Simulation summary

According to rev-vdW-DF2, RuCl₂(CO)₃* → RuCl(CO)₃* + Cl* on Ru/Si-terminated CsCl-type RuSi(110) with 5.1 Cl/nm² preadsorbed (periodic surface cell of 0.97 square nanometres) (remark: the surface itself rearranges; the layer rearranges into a higher form than its reference, and a lower one may exist) has a breaking Ru-Cl bond distance at the TS of 3.15 Å, a ν_imag of the transition state (magnitude, slab frozen) of 86 cm^-1, a net adsorbate charge at the transition state from Bader analysis of -0.62 e and a ZPE(TS) − ZPE(reactant state) of -0.02 eV.